Simulation summary

1. ZB Al0.75Sc0.25N containing 8.33% indium (cation basis), 0 GPa, Al32Sc12In4N48 quasirandom supercell, single configuration: r2SCAN (remark: not checked against measurements) ΔE vs. wurtzite (B4) 90.8 meV per formula unit